Calculations on gaseous AlBr3(SMe2) (name: tribromo(dimethyl sulfide)aluminium) with binary-encounter-Bethe (BEB) theory on Hartree-Fock orbitals with an ωB97M-V threshold (remark: not checked against measurements) yield a peak total electron-impact ionisation cross-section of 23.0 Å² and an electron impact energy at maximum σ_ion of 64 eV.
With binary-encounter-Bethe (BEB) theory on Hartree-Fock orbitals with an ωB97M-V threshold, we obtain for gaseous AlCpCl2 (name: dichloro(cyclopentadienyl)aluminium) (remark: not checked against measurements) a peak total electron-impact ionisation cross-section of 18.8 Å² and an electron impact energy at maximum σ_ion of 72 eV.
With binary-encounter-Bethe (BEB) theory on Hartree-Fock orbitals with an ωB97M-V threshold, we obtain for gaseous AlCl2Br (name: bromodichloroaluminium) (remark: not checked against measurements) a peak total electron-impact ionisation cross-section of 12.1 Å² and an electron impact energy at maximum σ_ion of 66 eV.
Calculations on gaseous SnMe3I (name: iodotrimethyltin) with binary-encounter-Bethe (BEB) theory on Hartree-Fock orbitals with an ωB97M-V threshold (remark: not checked against measurements) yield a peak total electron-impact ionisation cross-section of 18.4 Å² and an electron impact energy at maximum σ_ion of 62 eV.
Calculations on gaseous AlOF (name: fluorooxoaluminium) with binary-encounter-Bethe (BEB) theory on Hartree-Fock orbitals with an ωB97M-V threshold (remark: not checked against measurements) yield a peak total electron-impact ionisation cross-section of 5.44 Å² and an electron impact energy at maximum σ_ion of 86 eV.
Calculations on gaseous CrOCl4 (name: tetrachlorooxochromium) with binary-encounter-Bethe (BEB) theory on Hartree-Fock orbitals with an ωB97M-V threshold (remark: not checked against measurements; its ionization threshold is unsure; Hartree-Fock's electronic state may differ from DFT's; spin-contaminated) yield a peak total electron-impact ionisation cross-section of 15.2 Å² and an electron impact energy at maximum σ_ion of 82 eV.
With binary-encounter-Bethe (BEB) theory on Hartree-Fock orbitals with an ωB97M-V threshold, we obtain for gaseous Ru(EtCp)Et(CO)2 (name: dicarbonyl(ethyl)(ethylcyclopentadienyl)ruthenium) (remark: not checked against measurements; Hartree-Fock's electronic state may differ from DFT's) a peak total electron-impact ionisation cross-section of 30.7 Å² and an electron impact energy at maximum σ_ion of 80 eV.
Calculations on gaseous PH2(CF3) (name: (trifluoromethyl)phosphine) with binary-encounter-Bethe (BEB) theory on Hartree-Fock orbitals with an ωB97M-V threshold (remark: not checked against measurements) yield a peak total electron-impact ionisation cross-section of 7.75 Å² and an electron impact energy at maximum σ_ion of 96 eV.
With binary-encounter-Bethe (BEB) theory on Hartree-Fock orbitals with an ωB97M-V threshold, we obtain for gaseous GeMe(NH2)2 (name: diamido(methyl)germanium) (remark: not checked against measurements) a peak total electron-impact ionisation cross-section of 11.6 Å² and an electron impact energy at maximum σ_ion of 72 eV.
With binary-encounter-Bethe (BEB) theory on Hartree-Fock orbitals with an ωB97M-V threshold, we obtain for gaseous SiH (name: silylidyne radical) a peak total electron-impact ionisation cross-section of 5.00 Å².
With binary-encounter-Bethe (BEB) theory on Hartree-Fock orbitals with an ωB97M-V threshold, we obtain for gaseous HfHF3 (name: trifluorohydridohafnium) (remark: not checked against measurements; Hartree-Fock's electronic state may differ from DFT's) a peak total electron-impact ionisation cross-section of 6.45 Å² and an electron impact energy at maximum σ_ion of 110 eV.
Calculations on gaseous Si(NMe2)(OMe) (name: (dimethylamido)(methoxo)silicon) with binary-encounter-Bethe (BEB) theory on Hartree-Fock orbitals with an ωB97M-V threshold (remark: not checked against measurements) yield a peak total electron-impact ionisation cross-section of 15.0 Å² and an electron impact energy at maximum σ_ion of 75 eV.
Calculations on gaseous HfOF (name: fluorooxohafnium) with binary-encounter-Bethe (BEB) theory on Hartree-Fock orbitals with an ωB97M-V threshold (remark: not checked against measurements; Hartree-Fock's electronic state may differ from DFT's) yield a peak total electron-impact ionisation cross-section of 6.66 Å² and an electron impact energy at maximum σ_ion of 85 eV.
With binary-encounter-Bethe (BEB) theory on Hartree-Fock orbitals with an ωB97M-V threshold, we obtain for gaseous YOBr (name: bromooxoyttrium) (remark: not checked against measurements; Hartree-Fock's electronic state may differ from DFT's) a peak total electron-impact ionisation cross-section of 10.5 Å² and an electron impact energy at maximum σ_ion of 69 eV.
Calculations on gaseous MoH(CO)4 (name: tetracarbonylhydridomolybdenum) with binary-encounter-Bethe (BEB) theory on Hartree-Fock orbitals with an ωB97M-V threshold (remark: not checked against measurements; its ionization threshold is unsure; Hartree-Fock's electronic state may differ from DFT's) yield a peak total electron-impact ionisation cross-section of 15.8 Å² and an electron impact energy at maximum σ_ion of 88 eV.
With binary-encounter-Bethe (BEB) theory on Hartree-Fock orbitals with an ωB97M-V threshold, we obtain for gaseous SiF3(OAc) (name: (acetato)trifluorosilane) (remark: not checked against measurements) a peak total electron-impact ionisation cross-section of 10.9 Å² and an electron impact energy at maximum σ_ion of 106 eV.